Simulation summary

Calculations on a substitutional gold impurity paired with a substitutional boron impurity in elemental silicon-I (charge 0, spin 1, about C1 symmetry, nucleus: Si with 3 Si at 2.34 to 2.38 Å and 1 Au at 2.48 Å, 4.06 Å from the atom with the most spin) with r2SCAN on HSE06 geometries (remark: the ground state is unsure) yield a Voronoi atomic spin population ρ of 0.200 electrons.

With DD-PBE0 on HSE06 geometries, we obtain for cobalt at the silicon position in 4H-carborundum (4H polytype, charge -2, spin 3/2, on the hexagonal site of Si, about C3v symmetry, nucleus: Si with 4 C at 1.83 to 1.90 Å, 3.07 Å from the atom with the most spin, mean of 3 alike) a Voronoi atomic spin population ρ of 0.017 electrons.

With DD-PBE0 on HSE06 geometries, we obtain for B on Si's site next to interstitial H in beta-Si3N4 [P63/m] (charge -1, spin 1/2, about C1 symmetry, nucleus: Si with 4 N at 1.73 to 1.76 Å, 2.63 Å from the atom with the most spin) (remark: this charge is never the stable one) a Voronoi atomic spin population ρ of -0.001 electrons.

With DD-PBE0 on HSE06 geometries, we obtain for a vacancy on the gallium sublattice paired with a vacancy on the phosphorus sublattice in zinc-blende gallium(III) phosphide [F$\bar{4}$3m] (charge +1, spin 1/2, about Cs symmetry, nucleus: Ga with 4 P at 2.34 to 2.41 Å, 5.77 Å from the atom with the most spin, mean of 2 alike) a Voronoi atomic spin population ρ of 0.016 electrons.

Calculations on Al on Si's site next to Al on Si's site in α-quartz SiO2 [P3221] (charge -1, spin 1/2, about C1 symmetry, nucleus: Si with 4 O at 1.58 to 1.62 Å, 3.47 Å from the atom with the most spin) with r2SCAN on HSE06 geometries yield a Voronoi atomic spin population ρ of 0.000 electrons.

Calculations on a molybdenum interstitial defect in baddeleyite-type hafnium dioxide (charge -3, spin 1/2, about C1 symmetry, nucleus: Hf with 7 O at 2.10 to 2.28 Å and 1 Mo at 2.55 Å, 2.55 Å from the atom with the most spin) with PBEsol on HSE06 geometries (remark: this charge is never the stable one) yield a Voronoi atomic spin population ρ of 0.150 electrons.

With r2SCAN on HSE06 geometries, we obtain for boron at the germanium position paired with a hydrogen interstitial defect in zinc-blende Si$_{0.5}$Ge$_{0.5}$ [F$\bar{4}$3m] (an ordered alloy, charge -1, spin 1/2, about C3v symmetry, nucleus: Ge with 4 Si at 2.40 to 2.41 Å, 5.87 Å from the atom with the most spin, mean of 3 alike) (remark: this charge is never the stable one; probably depends on the cell's size) a Voronoi atomic spin population ρ of 0.015 electrons.

With HSE06, we obtain for iron at the silicon position in sinoite (disilicon dinitride oxide) (charge 0, spin 2, about C1 symmetry, nucleus: Si with 1 O at 1.62 Å and 3 N at 1.71 to 1.73 Å, 2.98 Å from the atom with the most spin) a Voronoi atomic spin population ρ of 0.011 electrons, a site-projected net spin of s character (PAW sphere) of 0.002 electrons, an integrated p spin density inside the atomic PAW sphere of 0.006 electrons and a d-projected spin magnetization within the atom's PAW sphere of 0.002 electrons.